Relaxed structures from a DFT study of WF6 adsorbed on AlN(10-10), with one F on each top Al and one H on each top N

They can include metastable forms and reference structures, such as a clean host or a free molecule. Learned potentials proposed many of the starting structures, and made any amorphous part.

A slab (Al48F18H12N48W), relaxed in r2SCAN+rVV10 with the first 60 atoms held:
127
Lattice="10.556 0 0 -4.6852 8.7729 0 0 0 33" pbc="T T F"
F 1.662 0.183 5
F 4.399 1.645 5
F 7.137 3.107 5
F -0.681 4.57 5
F 2.057 6.031 5
F 4.794 7.494 5
H 8.136 1.237 5.637
H 0.318 2.699 5.636
H 3.056 4.161 5.636
H 5.794 5.623 5.637
H -2.025 7.085 5.637
H 0.713 8.548 5.637
Al 1.38 0.71 6.552
N 8.307 0.917 6.597
Al 4.118 2.172 6.552
N 0.489 2.379 6.597
Al 6.856 3.635 6.552
N 3.227 3.841 6.597
Al -0.963 5.097 6.552
N 5.964 5.304 6.597
Al 1.775 6.559 6.552
N -1.854 6.766 6.597
Al 4.513 8.021 6.552
N 0.884 8.228 6.597
Al 6.636 0.751 7.45
Al -1.182 2.213 7.45
Al 1.556 3.675 7.45
Al 4.294 5.137 7.45
Al -3.524 6.599 7.45
Al -0.787 8.061 7.45
N 3.015 0.944 7.467
N 5.753 2.406 7.467
N -2.066 3.868 7.467
N 0.672 5.33 7.467
N 3.41 6.792 7.467
N -4.408 8.254 7.467
N 6.924 0.213 9.236
N -0.894 1.675 9.236
N 1.843 3.137 9.236
N 4.581 4.599 9.236
N -3.237 6.062 9.236
N -0.499 7.524 9.236
Al 0 0 9.25
Al 2.738 1.462 9.25
Al 5.476 2.924 9.25
Al -2.342 4.386 9.25
Al 0.395 5.848 9.25
Al 3.133 7.311 9.25
Al 5.278 0.001 10.14
Al 8.015 1.463 10.14
Al 0.197 2.925 10.14
Al 2.935 4.387 10.14
Al 5.673 5.849 10.14
Al -2.146 7.311 10.14
N 1.646 0.213 10.15
N 4.383 1.675 10.15
N 7.121 3.137 10.151
N -0.697 4.6 10.151
N 2.041 6.062 10.15
N 4.779 7.524 10.15
Al 1.369 0.732 11.939
N 8.292 0.944 11.929
Al 4.107 2.195 11.94
N 0.474 2.406 11.929
Al 6.844 3.656 11.941
N 3.213 3.869 11.93
Al -0.974 5.119 11.941
N 5.949 5.33 11.929
Al 1.764 6.58 11.941
N -1.868 6.792 11.929
Al 4.5 8.042 11.939
N 0.871 8.255 11.929
Al 6.647 0.731 12.831
N 3.016 0.944 12.84
Al -1.172 2.193 12.828
N 5.753 2.407 12.845
Al 1.567 3.655 12.828
N -2.066 3.868 12.844
Al 4.304 5.118 12.831
N 0.672 5.33 12.844
Al -3.515 6.579 12.828
N 3.41 6.793 12.846
Al -0.775 8.043 12.828
N 6.146 8.254 12.839
Al 10.543 0.019 14.623
N 6.923 0.212 14.615
Al 2.73 1.482 14.625
N 9.66 1.674 14.61
Al 5.465 2.945 14.631
N 1.845 3.137 14.611
Al -2.353 4.406 14.628
N 4.582 4.6 14.616
Al 0.385 5.868 14.628
N 7.319 6.059 14.61
Al 3.123 7.331 14.632
N -0.498 7.522 14.611
N 1.658 0.185 15.461
Al 8.027 1.442 15.528
N 4.399 1.649 15.479
Al 0.209 2.902 15.521
N 7.136 3.111 15.483
Al 2.946 4.366 15.529
N -0.682 4.572 15.482
Al 5.685 5.83 15.529
N 2.055 6.035 15.483
Al -2.136 7.294 15.516
N 4.794 7.498 15.484
Al 0.601 8.754 15.529
H 1.489 0.494 16.424
H 4.215 1.95 16.443
H 6.965 3.431 16.443
H -0.852 4.89 16.442
H 1.883 6.354 16.443
H 4.636 7.821 16.445
F 8.309 0.925 17.084
F 0.49 2.376 17.075
F 3.216 3.849 17.087
F 5.97 5.305 17.082
F -1.858 6.773 17.073
F 0.883 8.222 17.081
F 3.02 0.907 18.168
F -3.897 8.512 18.479
W 2.048 0.397 19.667
F 1.212 2.024 19.729
F -1.779 7.555 19.73
F 3.361 1.084 20.745
F -3.673 8.629 21.078

A slab (Al48F18H12N48W), relaxed in r2SCAN+rVV10 with the first 60 atoms held:
127
Lattice="10.556 0 0 -4.6852 8.7729 0 0 0 33" pbc="T T F"
F 1.662 0.183 5
F 4.399 1.645 5
F 7.137 3.107 5
F -0.681 4.57 5
F 2.057 6.031 5
F 4.794 7.494 5
H 8.136 1.237 5.637
H 0.318 2.699 5.636
H 3.056 4.161 5.636
H 5.794 5.623 5.637
H -2.025 7.085 5.637
H 0.713 8.548 5.637
Al 1.38 0.71 6.552
N 8.307 0.917 6.597
Al 4.118 2.172 6.552
N 0.489 2.379 6.597
Al 6.856 3.635 6.552
N 3.227 3.841 6.597
Al -0.963 5.097 6.552
N 5.964 5.304 6.597
Al 1.775 6.559 6.552
N -1.854 6.766 6.597
Al 4.513 8.021 6.552
N 0.884 8.228 6.597
Al 6.636 0.751 7.45
Al -1.182 2.213 7.45
Al 1.556 3.675 7.45
Al 4.294 5.137 7.45
Al -3.524 6.599 7.45
Al -0.787 8.061 7.45
N 3.015 0.944 7.467
N 5.753 2.406 7.467
N -2.066 3.868 7.467
N 0.672 5.33 7.467
N 3.41 6.792 7.467
N -4.408 8.254 7.467
N 6.924 0.213 9.236
N -0.894 1.675 9.236
N 1.843 3.137 9.236
N 4.581 4.599 9.236
N -3.237 6.062 9.236
N -0.499 7.524 9.236
Al 0 0 9.25
Al 2.738 1.462 9.25
Al 5.476 2.924 9.25
Al -2.342 4.386 9.25
Al 0.395 5.848 9.25
Al 3.133 7.311 9.25
Al 5.278 0.001 10.14
Al 8.015 1.463 10.14
Al 0.197 2.925 10.14
Al 2.935 4.387 10.14
Al 5.673 5.849 10.14
Al -2.146 7.311 10.14
N 1.646 0.213 10.15
N 4.383 1.675 10.15
N 7.121 3.137 10.151
N -0.697 4.6 10.151
N 2.041 6.062 10.15
N 4.779 7.524 10.15
Al 1.37 0.733 11.939
N 8.293 0.944 11.929
Al 4.106 2.194 11.941
N 0.475 2.407 11.929
Al 6.844 3.656 11.941
N 3.212 3.868 11.929
Al -0.974 5.119 11.941
N 5.95 5.33 11.929
Al 1.763 6.58 11.94
N -1.867 6.793 11.929
Al 4.502 8.043 11.939
N 0.869 8.255 11.93
Al 6.647 0.731 12.829
N 3.015 0.944 12.846
Al -1.171 2.194 12.828
N 5.753 2.406 12.844
Al 1.567 3.656 12.831
N -2.066 3.868 12.843
Al 4.303 5.117 12.828
N 0.672 5.331 12.845
Al -3.513 6.58 12.828
N 3.409 6.792 12.84
Al -0.776 8.042 12.831
N -4.406 8.255 12.839
Al -0.008 0.021 14.623
N 6.923 0.212 14.611
Al 2.727 1.482 14.632
N -0.893 1.676 14.61
Al 5.465 2.943 14.628
N 1.844 3.138 14.615
Al -2.352 4.406 14.628
N 4.581 4.598 14.611
Al 0.385 5.869 14.631
N -3.235 6.061 14.61
Al 3.121 7.329 14.625
N -0.5 7.524 14.616
N 1.659 0.187 15.484
Al 8.028 1.44 15.521
N 4.398 1.649 15.483
Al 0.209 2.904 15.528
N 7.136 3.11 15.481
Al 2.947 4.369 15.529
N -0.683 4.573 15.483
Al 5.683 5.832 15.516
N 2.054 6.035 15.479
Al -2.136 7.291 15.529
N 4.795 7.498 15.461
Al 0.604 8.753 15.529
H 1.478 0.497 16.446
H 4.228 1.969 16.443
H 6.966 3.427 16.442
H -0.854 4.893 16.443
H 1.906 6.355 16.443
H 4.632 7.81 16.423
F 8.309 0.915 17.075
F 0.481 2.382 17.084
F 3.232 3.839 17.082
F 5.96 5.312 17.073
F -1.858 6.762 17.082
F 0.884 8.241 17.087
F 3.441 6.778 18.169
F 5.652 7.984 18.481
F 8.202 0.132 19.729
F 5.27 5.694 19.733
W 4.404 7.305 19.668
F 3.102 6.595 20.745
F 5.428 7.867 21.079

A slab (Al48F18H12N48W), relaxed in r2SCAN+rVV10 with the first 60 atoms held:
127
Lattice="10.556 0 0 -4.6852 8.7729 0 0 0 33" pbc="T T F"
F 1.662 0.183 5
F 4.399 1.645 5
F 7.137 3.107 5
F -0.681 4.57 5
F 2.057 6.031 5
F 4.794 7.494 5
H 8.136 1.237 5.637
H 0.318 2.699 5.636
H 3.056 4.161 5.636
H 5.794 5.623 5.637
H -2.025 7.085 5.637
H 0.713 8.548 5.637
Al 1.38 0.71 6.552
N 8.307 0.917 6.597
Al 4.118 2.172 6.552
N 0.489 2.379 6.597
Al 6.856 3.635 6.552
N 3.227 3.841 6.597
Al -0.963 5.097 6.552
N 5.964 5.304 6.597
Al 1.775 6.559 6.552
N -1.854 6.766 6.597
Al 4.513 8.021 6.552
N 0.884 8.228 6.597
Al 6.636 0.751 7.45
Al -1.182 2.213 7.45
Al 1.556 3.675 7.45
Al 4.294 5.137 7.45
Al -3.524 6.599 7.45
Al -0.787 8.061 7.45
N 3.015 0.944 7.467
N 5.753 2.406 7.467
N -2.066 3.868 7.467
N 0.672 5.33 7.467
N 3.41 6.792 7.467
N -4.408 8.254 7.467
N 6.924 0.213 9.236
N -0.894 1.675 9.236
N 1.843 3.137 9.236
N 4.581 4.599 9.236
N -3.237 6.062 9.236
N -0.499 7.524 9.236
Al 0 0 9.25
Al 2.738 1.462 9.25
Al 5.476 2.924 9.25
Al -2.342 4.386 9.25
Al 0.395 5.848 9.25
Al 3.133 7.311 9.25
Al 5.278 0.001 10.14
Al 8.015 1.463 10.14
Al 0.197 2.925 10.14
Al 2.935 4.387 10.14
Al 5.673 5.849 10.14
Al -2.146 7.311 10.14
N 1.646 0.213 10.15
N 4.383 1.675 10.15
N 7.121 3.137 10.151
N -0.697 4.6 10.151
N 2.041 6.062 10.15
N 4.779 7.524 10.15
Al 1.368 0.731 11.941
N 8.293 0.945 11.93
Al 4.106 2.194 11.94
N 0.474 2.405 11.929
Al 6.845 3.656 11.941
N 3.212 3.868 11.929
Al -0.976 5.118 11.94
N 5.951 5.33 11.929
Al 1.764 6.58 11.94
N -1.87 6.792 11.93
Al 4.503 8.043 11.94
N 0.87 8.255 11.929
Al 6.647 0.732 12.828
N 3.015 0.944 12.843
Al -1.171 2.193 12.832
N 5.752 2.406 12.844
Al 1.565 3.655 12.828
N -2.066 3.869 12.847
Al 4.305 5.118 12.828
N 0.67 5.33 12.84
Al -3.514 6.58 12.832
N 3.411 6.793 12.84
Al -0.777 8.042 12.828
N -4.409 8.255 12.847
Al -0.011 0.02 14.633
N 6.925 0.213 14.611
Al 2.727 1.481 14.628
N -0.894 1.676 14.617
Al 5.466 2.944 14.629
N 1.843 3.135 14.61
Al -2.353 4.407 14.633
N 4.583 4.598 14.61
Al 0.383 5.867 14.624
N 7.318 6.061 14.617
Al 3.125 7.331 14.624
N -0.501 7.523 14.611
N 1.66 0.187 15.483
Al 8.026 1.442 15.529
N 4.398 1.647 15.481
Al 0.21 2.907 15.53
N 7.134 3.11 15.484
Al 2.944 4.37 15.515
N -0.682 4.574 15.484
Al 5.681 5.829 15.53
N 2.055 6.035 15.459
Al -2.134 7.291 15.529
N 4.791 7.497 15.484
Al 0.604 8.751 15.52
H 1.49 0.507 16.444
H 4.228 1.965 16.442
H 6.963 3.429 16.444
H -0.835 4.896 16.447
H 1.889 6.345 16.422
H 4.608 7.802 16.447
F 8.297 0.921 17.086
F 0.495 2.381 17.083
F 3.223 3.846 17.071
F 5.96 5.298 17.083
F -1.852 6.776 17.086
F 0.886 8.225 17.073
F 0.947 5.461 18.335
F 3.192 6.644 18.312
F 2.932 4.436 19.745
W 2.081 6.055 19.677
F 1.233 7.675 19.75
F 0.908 5.439 20.943
F 3.277 6.679 20.919

A slab (Al48F18H12N48W), relaxed in r2SCAN+rVV10 with the first 60 atoms held:
127
Lattice="10.556 0 0 -4.6852 8.7729 0 0 0 33" pbc="T T F"
F 1.662 0.183 5
F 4.399 1.645 5
F 7.137 3.107 5
F -0.681 4.57 5
F 2.057 6.031 5
F 4.794 7.494 5
H 8.136 1.237 5.637
H 0.318 2.699 5.636
H 3.056 4.161 5.636
H 5.794 5.623 5.637
H -2.025 7.085 5.637
H 0.713 8.548 5.637
Al 1.38 0.71 6.552
N 8.307 0.917 6.597
Al 4.118 2.172 6.552
N 0.489 2.379 6.597
Al 6.856 3.635 6.552
N 3.227 3.841 6.597
Al -0.963 5.097 6.552
N 5.964 5.304 6.597
Al 1.775 6.559 6.552
N -1.854 6.766 6.597
Al 4.513 8.021 6.552
N 0.884 8.228 6.597
Al 6.636 0.751 7.45
Al -1.182 2.213 7.45
Al 1.556 3.675 7.45
Al 4.294 5.137 7.45
Al -3.524 6.599 7.45
Al -0.787 8.061 7.45
N 3.015 0.944 7.467
N 5.753 2.406 7.467
N -2.066 3.868 7.467
N 0.672 5.33 7.467
N 3.41 6.792 7.467
N -4.408 8.254 7.467
N 6.924 0.213 9.236
N -0.894 1.675 9.236
N 1.843 3.137 9.236
N 4.581 4.599 9.236
N -3.237 6.062 9.236
N -0.499 7.524 9.236
Al 0 0 9.25
Al 2.738 1.462 9.25
Al 5.476 2.924 9.25
Al -2.342 4.386 9.25
Al 0.395 5.848 9.25
Al 3.133 7.311 9.25
Al 5.278 0.001 10.14
Al 8.015 1.463 10.14
Al 0.197 2.925 10.14
Al 2.935 4.387 10.14
Al 5.673 5.849 10.14
Al -2.146 7.311 10.14
N 1.646 0.213 10.15
N 4.383 1.675 10.15
N 7.121 3.137 10.151
N -0.697 4.6 10.151
N 2.041 6.062 10.15
N 4.779 7.524 10.15
Al 1.37 0.733 11.939
N 8.292 0.944 11.929
Al 4.106 2.193 11.941
N 0.475 2.407 11.929
Al 6.844 3.656 11.941
N 3.212 3.867 11.929
Al -0.974 5.118 11.941
N 5.95 5.33 11.929
Al 1.763 6.58 11.94
N -1.868 6.793 11.929
Al 4.502 8.042 11.939
N 0.869 8.254 11.93
Al 6.646 0.73 12.829
N 3.014 0.944 12.846
Al -1.171 2.194 12.828
N 5.752 2.406 12.844
Al 1.566 3.655 12.831
N -2.066 3.868 12.844
Al 4.303 5.117 12.828
N 0.671 5.33 12.844
Al -3.513 6.58 12.828
N 3.409 6.792 12.84
Al -0.777 8.042 12.831
N -4.407 8.255 12.839
Al -0.009 0.021 14.623
N 6.922 0.211 14.612
Al 2.727 1.482 14.632
N -0.893 1.676 14.611
Al 5.465 2.943 14.629
N 1.844 3.137 14.615
Al -2.353 4.405 14.628
N 4.581 4.597 14.611
Al 0.384 5.868 14.63
N -3.236 6.06 14.611
Al 3.121 7.329 14.625
N -0.501 7.523 14.615
N 1.658 0.186 15.483
Al 8.027 1.44 15.521
N 4.398 1.648 15.483
Al 0.208 2.904 15.527
N 7.136 3.109 15.482
Al 2.946 4.369 15.529
N -0.684 4.572 15.482
Al 5.682 5.832 15.517
N 2.053 6.034 15.477
Al -2.137 7.29 15.529
N 4.794 7.498 15.462
Al 0.604 8.752 15.529
H 1.478 0.498 16.445
H 4.227 1.969 16.443
H 6.966 3.427 16.443
H -0.855 4.893 16.442
H 1.905 6.354 16.441
H 4.632 7.811 16.424
F 8.308 0.914 17.076
F 0.481 2.382 17.083
F 3.23 3.838 17.081
F 5.959 5.312 17.074
F -1.859 6.762 17.082
F 0.882 8.241 17.088
F 3.401 6.749 18.144
F 5.602 7.955 18.513
F 8.125 0.086 19.725
F 5.2 5.651 19.731
W 4.333 7.262 19.667
F 3.01 6.538 20.71
F 5.325 7.809 21.107

A slab (Al48F18H12N48W), relaxed in r2SCAN+rVV10 with the first 60 atoms held:
127
Lattice="10.556 0 0 -4.6852 8.7729 0 0 0 33" pbc="T T F"
F 1.662 0.183 5
F 4.399 1.645 5
F 7.137 3.107 5
F -0.681 4.57 5
F 2.057 6.031 5
F 4.794 7.494 5
H 8.136 1.237 5.637
H 0.318 2.699 5.636
H 3.056 4.161 5.636
H 5.794 5.623 5.637
H -2.025 7.085 5.637
H 0.713 8.548 5.637
Al 1.38 0.71 6.552
N 8.307 0.917 6.597
Al 4.118 2.172 6.552
N 0.489 2.379 6.597
Al 6.856 3.635 6.552
N 3.227 3.841 6.597
Al -0.963 5.097 6.552
N 5.964 5.304 6.597
Al 1.775 6.559 6.552
N -1.854 6.766 6.597
Al 4.513 8.021 6.552
N 0.884 8.228 6.597
Al 6.636 0.751 7.45
Al -1.182 2.213 7.45
Al 1.556 3.675 7.45
Al 4.294 5.137 7.45
Al -3.524 6.599 7.45
Al -0.787 8.061 7.45
N 3.015 0.944 7.467
N 5.753 2.406 7.467
N -2.066 3.868 7.467
N 0.672 5.33 7.467
N 3.41 6.792 7.467
N -4.408 8.254 7.467
N 6.924 0.213 9.236
N -0.894 1.675 9.236
N 1.843 3.137 9.236
N 4.581 4.599 9.236
N -3.237 6.062 9.236
N -0.499 7.524 9.236
Al 0 0 9.25
Al 2.738 1.462 9.25
Al 5.476 2.924 9.25
Al -2.342 4.386 9.25
Al 0.395 5.848 9.25
Al 3.133 7.311 9.25
Al 5.278 0.001 10.14
Al 8.015 1.463 10.14
Al 0.197 2.925 10.14
Al 2.935 4.387 10.14
Al 5.673 5.849 10.14
Al -2.146 7.311 10.14
N 1.646 0.213 10.15
N 4.383 1.675 10.15
N 7.121 3.137 10.151
N -0.697 4.6 10.151
N 2.041 6.062 10.15
N 4.779 7.524 10.15
Al 1.367 0.731 11.939
N 8.294 0.943 11.93
Al 4.107 2.193 11.94
N 0.474 2.406 11.929
Al 6.846 3.657 11.94
N 3.212 3.868 11.929
Al -0.975 5.117 11.942
N 5.951 5.331 11.929
Al 1.764 6.58 11.94
N -1.868 6.791 11.93
Al 4.503 8.042 11.941
N 0.87 8.255 11.93
Al 6.649 0.732 12.827
N 3.013 0.941 12.839
Al -1.171 2.193 12.831
N 5.756 2.406 12.839
Al 1.566 3.655 12.828
N -2.066 3.868 12.846
Al 4.305 5.118 12.828
N 0.673 5.331 12.845
Al -3.514 6.58 12.831
N 3.409 6.793 12.844
Al -0.778 8.041 12.826
N -4.408 8.255 12.846
Al -0.01 0.019 14.635
N 6.923 0.208 14.615
Al 2.721 1.481 14.623
N 9.66 1.673 14.612
Al 5.47 2.949 14.623
N 1.841 3.136 14.609
Al -2.353 4.405 14.635
N 4.584 4.601 14.609
Al 0.386 5.862 14.631
N -3.235 6.062 14.613
Al 3.127 7.326 14.631
N -0.495 7.522 14.615
N 4.394 1.655 15.448
Al 5.278 0.001 15.486
N 1.661 0.185 15.484
Al 8.028 1.444 15.531
Al 0.208 2.902 15.529
N 7.136 3.109 15.484
Al 2.951 4.358 15.523
N -0.681 4.571 15.483
Al 5.686 5.827 15.529
N 2.057 6.032 15.484
Al -2.136 7.291 15.531
N 4.794 7.494 15.483
H 1.515 0.508 16.449
H 4.235 1.953 16.417
H 6.949 3.409 16.449
H -0.854 4.891 16.443
H 4.624 7.816 16.443
H 1.906 6.315 16.458
F 8.316 0.873 17.066
F 0.484 2.375 17.079
F 3.226 3.844 17.077
F 5.972 5.304 17.079
F -1.82 6.737 17.066
F 0.882 8.235 17.083
F 3.593 0.641 18.072
F 5.697 1.763 18.063
W 5.082 0.39 19.192
F 0.006 7.366 19.264
F 2.106 8.483 19.254
F 3.762 0.444 20.472
F 5.785 1.518 20.464
